Calculated properties

According to GGA-PBEsol, the (010) surface of Sc4InN5 [Immm] (9.0 Å film) has an ionisation energy of 3.94 eV.
According to PBE0@PBE, MgBe3O4 (010) [Cm, No. 8] (slab thickness = 5.7 Å) has an ionisation energy of 7.82 eV.
According to GGA-PBE, Si3Ge (010) [Imm2, No. 44] (H-terminated 12.9 Å slab) has an ionisation energy of 4.49 eV.
According to PBE0@PBE, trirutile magnesium ditantalate (001) (slab thickness = 18.4 Å) has an ionisation energy of 9.14 eV.